| Compound | Space group | Functional | Remark | Enthalpy of mixing ΔH_mix from the I4/m end members K2NaLuF6 and Cs2NaLuF6 [meV atom⁻¹] |
|---|---|---|---|---|
| CsKNaLuF6 | I-4 | HSE | doubtful: the cell and its end members may not have kept one structure | 9.815 |